{"compound": "Ge6SSe3Te2", "space_group": "No. 8", "method": "MACE-MPA-0 (machine-learned potential)", "B0 [GPa]": 32}
{"compound": "zincblende CrSe", "method": "PET-OMat-S (machine-learned potential)", "E_f [eV/atom]": -0.17}